First-principles data

A scandium–nitrogen defect pair (Sc(Ga)–N(i)) in hexagonal GaN (charge +2, spin 1/2, about Cs symmetry, nucleus: Ga with 4 N at 1.89 to 2.04 Å, 2.04 Å from the atom with the most spin, mean of 2 alike) was studied in HSE06 hybrid DFT, where its C_Q(⁶⁹Ga) equals 68.7 MHz, its η_EFG equals 0.10, its net unpaired spin inside the atomic Voronoi polyhedron equals 0.034 electrons, its s-orbital spin population in the atom's PAW sphere equals 0.002 electrons, its p-projected spin magnetization within the atom's PAW sphere equals 0.028 electrons and its d-orbital spin population in the atom's PAW sphere equals 0.009 electrons. Within r2SCAN on HSE06 geometries, a zinc–lithium defect pair (Zn(Ga)–Li(i)) in β-Ga2O3 (charge +2, spin 1, on the Ga site with 4 O at a mean 1.84 Å, about Cs symmetry, nucleus: Ga with 4 O at 1.82 to 1.86 Å, 3.25 Å from the atom with the most spin, mean of 2 alike) is found to have a C_Q(⁶⁹Ga) of 18.1 MHz and a net unpaired spin inside the atomic Voronoi polyhedron of -0.002 electrons.